SrMnIn3 (No. 221) was studied in hybrid DFT (HSE06), where its computed band gap equals 0.00 eV.